The (010) surface plane of CsHO (Pnma, no. 62) (8.6 Å film) was studied in WC, where its ionisation energy equals 3.11 eV.
Within HSE12s, the (110) surface plane of AgCu<sub>4</sub> (P4/nmm, no. 129) (7.6 Å film) is found to have a calculated E<sub>gap</sub> of 0.00 eV.
Within DFT-PBEsol, Cd<sub>3</sub>HgS<sub>2</sub>Se<sub>2</sub> (R3m, no. 160) is found to have an E<sub>form</sub> of -0.49 eV atom⁻¹.
The (100) surface plane of Pb<sub>7</sub>S<sub>2</sub>Se<sub>2</sub>Te<sub>3</sub> (P-1, no. 2) (8.9 Å film) was studied in AM05, where its ionisation energy equals 4.45 eV.